Within r2SCAN, an O atom (bonded to 2 Ga and 1 Zn; 2.96 Å from the defect) at an O vacancy holding one H (charge +1; as H on metal; the missing O was bonded to 2 Ga and 1 Zn; nearest metals Ga at 1.8 Å, Zn at 2.0 Å, Ga at 2.5 Å, Zn at 3.1 Å and Ga at 3.3 Å) in a-GaZnO (Ga:Zn = 2:1) (remark: not checked against measurements; a learned potential made the glass; without the cell's charged background, about 0.2 eV higher per unit of positive charge; with the core hole its sign may differ) is found to have an initial-state O 1s binding-energy shift (relative to its element's mean in the defect-free film) of 0.20 eV and an initial-state O 1s binding-energy shift (relative to the same atom without the defect) of 0.09 eV. Within ωB97M-V//ωB97X-D3(BJ), gaseous Hf(NMe2)3⁻ (anion of: tris(dimethylamido)hafnium) (remark: more diffuse functions might bind the anion more) is found to have a ground-state spin multiplicity of 1. the aqueous half-reaction [IrCl6]²⁻ + e⁻ ⇌ [IrCl6]³⁻ was studied in LC-ωPBE-D3(BJ)/SMD//B3LYP-D4 with no outer waters and a literature proton hydration energy (remark: the same calculation in ωB97M-V/SMD missed its lab check; the method's mean absolute error on like measurements is 0.44 V), where its standard reduction potential vs SHE equals 0.55 V. gaseous MoO2F⁻ (singlet, anion of: fluorodioxomolybdenum) was studied in ωB97X-D3(BJ), where its Mo-O distance (center to ligand) equals 1.712 Å, its Mo-F distance equals 1.918 Å, its F-Mo-O angle equals 122 degrees and its O-Mo-O angle equals 116 degrees.